DFT results

r²SCAN molecular dynamics run on originally bare monoclinic ZrO₂(-111) on which O has been replaced by 2 F at 6.8 per nm², recoil ejection of ZrF from the surface, outward-normal kick to the whole ZrF group incl. shared ligands, 4 Zr-O, 3 Zr-F and 1 F-Zr bonds to the surface, Zr 2.95 Å below the highest atom, 1.33 nm² cell, 0 K, one trajectory, 14.21 eV recoil, departing fragment = kicked atoms plus ligands that stayed on them, minus any that broke away (remark: may be off, as the trajectory didn't conserve energy well) finished: rise of the departing fragment at 10.39 fs = 0.51 Å, rise of the departing fragment at 22.52 fs = 1.03 Å, rise of the departing fragment at 36.25 fs = 1.55 Å, rise of the departing fragment at 50.49 fs = 2.01 Å, rise of the departing fragment at 67.66 fs = 2.52 Å, rise of the departing fragment at 86.18 fs = 3.01 Å
DD-RSH-CAM run on Si2CN4 [Aea2], interstitial Ta finished: shortest Ta–N separation, defect charge -3 = 2.02 Å, shortest Ta–C separation, defect charge -4 = 2.14 Å
rev-vdW-DF2 run on CH₃OH adsorbed on Rh(211) with an Cl precoverage of 5.6 nm⁻², 1.07 nm² surface supercell (remark: this method missed its lab check on clean surfaces) finished: adsorbate binding energy (negative = attractive) = -0.74 eV, change in adsorption energy relative to the clean surface (positive = weaker binding) = 0.08 eV
r2SCAN run on zinc telluride [F-43m], substitutional antimony impurity at the zinc site, defect charge of +1 finished: diagonal element of the isotropic on-site force-constant matrix of Sb = 6.5 eV/Å²
DD-PBE0 on HSE06 geometries run on wurtzite gallium mononitride, substitutional niobium impurity at the gallium site, charge +1, spin 1/2, about C1 symmetry, nucleus: Ga with 4 N at 1.94 to 1.97 Å, 3.29 Å from the atom with the most spin (remark: the isotropic part lacks core polarization) finished: isotropic hyperfine parameter a(⁶⁹Ga) = 84.5 MHz, ⁶⁹Ga anisotropic hyperfine parameter b (A∥ = a + 2b) = 4.41 MHz
rev-vdW-DF2 run on (101) surface of α-cristobalite SiO₂ with 4.9 Q³ silanols/nm², band of the Si-O stretch of OH bonded to Si (mixed with the bend of OH bonded to Si; motion of the slab's own bonds; the higher in wavenumber of 2 such; 2 modes per cell) at the reacting site before the step O-H* + Hf(MeCp)2Me(OMe) → O-Hf(MeCp)2Me* + MeOH, 1.6 nm² supercell finished: mean bond distance of the stretching bonds = 1.644 Å
rev-vdW-DF2 run on a single Pt adatom on Ge(100)-(2×1), with one H on each dimer atom (remark: the same calculation in r2SCAN+rVV10 missed its lab check on metal adatoms; a lower site was missed; a lower site may have been missed; the adatom is metastable, as it's lower once it enters or rearranges the surface; it has partly or wholly broken a bond of the surface) finished: Eb of the adatom relative to the free atom (negative = bound) = -4.519 eV
HISS run on monoclinic hafnium(IV) oxide, substitutional carbon impurity at the oxygen site neighboring an oxygen vacancy defect, O sites with 4 Hf ligands, mean bond length 2.20 Å, and 3 Hf ligands, mean bond length 2.08 Å, net spin moment 1 μB when the charge is +3 and 0 μB when it is +2, metastable geometry at charge +3 (remark: it has rearranged away from the named sites; one charge is never the lowest (negative U); this method missed its lab check) finished: (3+/2+) level relative to the valence band maximum = 2.67 eV, (3+/2+) level's depth below the conduction band minimum = 3.91 eV